Computed values

the gas-phase reaction Si(SiMe3)(OMe)3 → Si(OMe)3 + SiMe3; PBE0-D3(BJ); Si-Si distance to the leaving ligand in the reactant 2.343 Å; total Wiberg-Mayer bond order to the leaving ligand 0.85; relaxed force constant of the bond that breaks 170 N/m; Bader charge on the leaving ligand in the reactant 0.48 e; electronic dissociation energy to unrelaxed fragments 339 kJ/mol